Computed values

Formula, Symmetry, Case, Theory, Remark, Result
orthorhombic Sr2PdO3, No. 71, "(010) facet, 7.9 Å film", DFT-HSE06, -, E_vac − E_VBM 4.19 eV
orthorhombic RhCuF8, No. 44, -, SevenNet-l3i5 (machine-learned potential), doubtful: the cell is unstable against strain in DFT, K_0 14 GPa
NiFe, R-3m, "(10-10) surface, 4.3 Å film", DFT-PBEsol, -, average nearest-neighbor distance 2.374 Å; film thickness measured between the outermost atomic centers 3.301 Å; shortest interatomic distance d_min 2.329 Å
Ga4AlP5, Imm2, -, DFT-PBE, -, enthalpy of formation -0.47 eV/atom
cubic ordered Al0.75Ga0.25Sb, No. 215, -, DFT-PBEsol, -, enthalpy of formation -0.11 eV/atom
trigonal NiTeSe, No. 156, -, rev-vdW-DF2, -, average DOS within approximately ±0.4 eV of the Fermi level 0.503 states/eV per atom
B2 FeCo, No. 221, "(110) facet, 7.9 Å film", MEAM (force field), -, E_surf 2.46 J m⁻²
rhombohedral ZnSnAsSb, No. 160, "(11-20) facet, 6.4 Å film", PET-OMat-S (machine-learned potential), -, E_surf 0.43 J m⁻²